Computed values

the gas-phase reaction ZrF4 + HI → ZrF3I + HF was studied in PW6B95-D3(BJ)//ωB97X-D3(BJ) (remark: the same calculation in ωB97M-V missed its lab check on activation energies; the saddle lies below the separated products), where its H(TS) − H(separated reactants) at 298 K on the singlet (S = 0) surface equals 31.7 kJ/mol.

Within hybrid DFT (HSE06), V_{Si} in sinoite (disilicon dinitride oxide) (N↑ − N↓ equivalent to 1 μB at q = -1 and 0 μB at q = -2, higher-lying local minimum at q = -2) (remark: one charge is never the lowest (negative U); such values missed their lab check) is found to have a relaxation energy in charge state -1, from the equilibrium geometry of charge state -2 of 1.02 eV, a HR factor, q = -1, starting at the q = -2 geometry of 14, an effective harmonic phonon energy of the q = -1 potential energy curve in the -1/-2 configuration coordinate diagram of 64 meV, a relaxation energy in charge state -2, from the equilibrium geometry of charge state -1 of 1.17 eV, a HR factor, q = -2, starting at the q = -1 geometry of 15 and an effective harmonic phonon energy of the q = -2 potential energy curve in the -1/-2 configuration coordinate diagram of 69 meV.

Within hybrid DFT (HSE06), Se on O's site in α-quartz SiO2 (P3221) (net spin 2 μB at charge +2 and 1 μB at charge +1, in a metastable form at charge +2) is found to have an ε(2+/+) − E_v of 1.00 eV and an E_c − ε(2+/+) of 6.82 eV.

Within r2SCAN-D4//ωB97X-D3(BJ), the gas-phase dissociative ionization e⁻ + GeMe3(OMe) → GeMe2(OMe) + CH3⁺ + 2 e⁻ (remark: not checked against measurements) is found to have a thermodynamic energy threshold E_thr at 0 K of 13.27 eV.

Within LAK + Landauer transport, the (111)-oriented CoSi2–H–CoSi2 sandwich with Si-terminated CaF2-structure leads and 8.2 interlayer atoms per nm² (stack given from the bottom upwards, close-packed rows parallel, two leads in alignment) (remark: the same calculation in r2SCAN missed its lab check on sharp joins of pure metals; an idealized interface) is found to have a Sharvin-corrected specific resistance of 2.69 fΩ m², a mean electron reflectivity of 68.8 % and a specific Landauer conductance (per unit area) of 0.2561 ×10¹⁵ S/m².

Within transition-state theory on rev-vdW-DF2//r2SCAN+rVV10, the reaction SnCl4(g) + H* → SnCl3* + HCl(g) (exchange with a surface group; the two bonds swap partners) at a surface Si atom at a step's edge on H-passivated Si(001)-(2×1) with nonrebonded SB step edges (lateral cell area of 4.73 nm²) (remark: not checked against measurements) is found to have a log10 k (s⁻¹) for barrier crossing from the adsorbed state, 800 °C of 6.4 and a log10 k (s⁻¹) for barrier crossing from the adsorbed state, 1000 °C of 7.5.

An O atom (bonded to 2 In and 2 Zn; 3.13 Å from the defect) at an O vacancy (charge +2; the missing O was bonded to 4 In; nearest metals In at 2.2 Å, In at 2.5 Å, In at 2.6 Å, In at 2.6 Å and Zn at 2.9 Å) in amorphous In-Zn oxide (In:Zn = 1:3) was studied in DFT (r2SCAN) (remark: such values missed their lab check; a learned potential made the glass), where its C_Q(¹⁷O) equals 2.67 MHz and its η_Q equals 0.74.

Within optB88-vdW//rev-vdW-DF2, SiH4 adsorbed on Si-terminated ZrSi2(021) (axes c < a < b) (remark: the same calculation in rev-vdW-DF2 missed its lab check) is found to have a chemisorption or physisorption energy (negative if bound) of -0.36 eV.